Simulation summary

Calculations on K6OBr4 (R-3c, no. 167) with r²SCAN + SOC yield a hole-band spin splitting of 0.00 meV, a valence-band spin-splitting coefficient α of 0.00 eV Å, a conduction-band spin splitting Δc of 0.00 meV and a k-linear conduction-band spin-splitting coefficient of 0.00 eV Å.

Calculations on ordered MoTe1.5Se0.5 (P-6m2, no. 187) with r²SCAN + SOC yield a hole-band spin splitting of 15 meV and a conduction-band spin splitting Δc of 15 meV.